Calculated properties

[optB88-vdW] GeSi2 in Pm, B-for-Si substitution (site 4 of 8), 1 of 16 replaced (remark: doubtful): energy of substitution = 0.79 eV
[DFT (PBEsol)] Sr4Ca3Au2 in C2/m: E_form = -0.37 eV per atom